Computed values

compound  space group  case  method  calculated smallest direct gap [eV]
Ba3In2O4S2  I4/mmm, no. 139  (101) surface plane, 4.2 Å thick film  HISS  2.539
MgTiN2  R-3m, no. 166  (11-20) surface plane, 13.5 Å thick film  HISS  2.145
YSeF  P6_3/mmc, no. 194  (11-20) surface plane, 5.9 Å thick film  HISS  3.546
Ag2TeS2Se  Cmc21  (010) surface, 4.2 Å film  MS1  1.817
ScGa2AlO6  C2/c, no. 15  (001) surface plane, 10.3 Å thick film  DFT-LDA  2.626
YSiTe3  P-31m, no. 162  2D sheet, 2 layers thick  r2SCAN+D3(BJ)  1.345
Mg3BN3  P4/mmm  (110) surface, 6.5 Å film  HISS  2.635
SrGaAlSe4  P4/nbm, no. 125  (100) surface plane, 11.5 Å thick film  HSE06 hybrid DFT  3.182
BaYNO  Pca21  (100) surface, 3.6 Å film  r2SCAN meta-GGA  1.265
TlPtAsO6  P312, no. 149  -  HSE06 hybrid DFT  2.115
K2NaRhF6  Fm-3m  -  HSE06 hybrid DFT  4.574
Mg3ZnO4  Cm, no. 8  (010) surface plane, 6.6 Å thick film  r2SCAN+D3(BJ)  3.078